Simulation summary

Crystal & Space group & System & Method & Remark & Result \\
\hline
Sc$_{2}$Fe$_{17}$C$_{3}$ & #166 & - & DFT-r2SCAN & - & DOS within ~0.4 eV of E$_{F}$ 0.576 states/eV per atom; near-E$_{F}$ spin polarization -6.27 %; max. atomic spin moment m$_{s}$ 2.794 Bohr magnetons \\
Ag$_{2}$BiAsSnS$_{6}$ & #149 & - & DFT-PBE & doubtful & DOS within ~0.4 eV of E$_{F}$ 0.111 states/eV per atom \\
Ni$_{7}$Si$_{4}$ & #187 & - & DFT-PBE & - & DOS within ~0.4 eV of E$_{F}$ 0.479 states/eV per atom \\
hexagonal CuSe & - & - & DFT-PBEsol & - & DOS within ~0.4 eV of E$_{F}$ 0.328 states/eV per atom \\
As$_{4}$Ga$_{3}$AlN$_{8}$ & #156 & - & DFT-PBEsol & - & DOS within ~0.4 eV of E$_{F}$ 0.248 states/eV per atom \\
PtNiGe$_{2}$ & #14 & under uniaxial strain of -3.6% in the [001] direction, other dimensions fixed & DFT-PBEsol & - & DOS within ~0.4 eV of E$_{F}$ 0.300 states/eV per atom; E(ε) − E(0) 16.64 meV atom⁻¹; uniaxial normal stress (compression negative) -10.54 GPa \\
Hf$_{2}$ZrNbO$_{8}$ & #38 & - & DFT-PBEsol & doubtful & DOS within ~0.4 eV of E$_{F}$ 0.305 states/eV per atom \\
Pb$_{2}$Si$_{4}$CGe$_{5}$ & #156 & pressure: 1.5 GPa & rVV10 & - & DOS within ~0.4 eV of E$_{F}$ 0.360 states/eV per atom \\
CuNi$_{2}$O$_{3}$ & #12 & - & DFT-PBE & - & DOS within ~0.4 eV of E$_{F}$ 0.447 states/eV per atom; near-E$_{F}$ spin polarization -8.19 %; max. atomic spin moment m$_{s}$ 1.296 Bohr magnetons \\
Ti$_{4}$S$_{2}$Se$_{3}$Te$_{3}$ & #156 & in the unit cell of Mo$_{4}$S$_{2}$Se$_{3}$Te$_{3}$ & PBE+D3(BJ) & doubtful & DOS within ~0.4 eV of E$_{F}$ 0.718 states/eV per atom \\
PdNiGeSi & #6 & pressure: 6 GPa & r2SCAN+rVV10 & - & DOS within ~0.4 eV of E$_{F}$ 0.258 states/eV per atom \\
Ti$_{8}$C$_{5}$ & #166 & uniaxial strain ε = -1.5% along [0001] & RPBE & - & DOS within ~0.4 eV of E$_{F}$ 0.498 states/eV per atom \\
Pu2C3-type La$_{2}$C$_{3}$ & - & uniaxial strain ε = -0.5% along [111] & DFT-PBEsol & doubtful: the cells may differ in a second way, such as a distortion that only some of them made, so their differences needn't come from the stated change & DOS within ~0.4 eV of E$_{F}$ 0.490 states/eV per atom \\
VSnSe$_{4}$ & #10 & under uniaxial strain of -4.5% in the [010] direction, other dimensions fixed & rVV10 & - & DOS within ~0.4 eV of E$_{F}$ 0.523 states/eV per atom; max. atomic spin moment m$_{s}$ 0.905 Bohr magnetons; uniaxial normal stress (compression negative) -4.654 GPa \\
MgMn6Ga3As3 & P-6m2 & - & DFT-PBE & - & DOS within ~0.4 eV of E$_{F}$ 0.588 states/eV per atom; near-E$_{F}$ spin polarization -13.11 %; max. atomic spin moment m$_{s}$ 2.170 Bohr magnetons \\
NbW$_{2}$MoS$_{8}$ & #44 & uniaxial strain ε = -1.5% along [001] & PBE+D3(BJ) & doubtful: the average over energy may be far from the value at the Fermi level itself, and can even change the other way & DOS within ~0.4 eV of E$_{F}$ 0.245 states/eV per atom \\
Fe$_{2}$PtNi$_{9}$ & #123 & - & DFT-PBE & - & DOS within ~0.4 eV of E$_{F}$ 1.073 states/eV per atom; near-E$_{F}$ spin polarization -54.20 %; max. atomic spin moment m$_{s}$ 2.874 Bohr magnetons \\
HfMoS$_{5}$ & #31 & - & DFT-r2SCAN & - & DOS within ~0.4 eV of E$_{F}$ 0.386 states/eV per atom \\
Zr$_{2}$TiMoSe$_{8}$ & #10 & uniaxial strain ε = -4.5% along [010] & vdW-DF-cx & doubtful: the average over energy may be far from the value at the Fermi level itself, and can even change the other way & DOS within ~0.4 eV of E$_{F}$ 0.463 states/eV per atom \\
Co3Pd & P-3m1 & - & DFT-PBEsol & - & DOS within ~0.4 eV of E$_{F}$ 1.052 states/eV per atom; near-E$_{F}$ spin polarization -58.30 %; max. atomic spin moment m$_{s}$ 1.920 Bohr magnetons \\
C36 NbCo$_{2}$ & - & - & AM05 & - & DOS within ~0.4 eV of E$_{F}$ 1.503 states/eV per atom \\
BiRuO$_{3}$ & #99 & - & DFT-PBE & - & DOS within ~0.4 eV of E$_{F}$ 0.545 states/eV per atom \\
W$_{2}$CrO$_{9}$ & #65 & - & DFT-PBE & - & DOS within ~0.4 eV of E$_{F}$ 0.234 states/eV per atom \\
Nb$_{2}$W$_{2}$S$_{7}$Se & #156 & uniaxial strain ε = +3% along [1$\bar{1}$00] & rev-vdW-DF2 & doubtful & DOS within ~0.4 eV of E$_{F}$ 0.366 states/eV per atom \\